DFT results

At the HSE06 level, the WV2O6 (001) surface (space group P4_2/mnm, No. 136) (17.2 Å slab) (remark: doubtful: the cells may differ in a second way, such as a distortion that only some of them made, so their differences needn't come from the stated change) shows a calculated E_gap of 0.3 eV.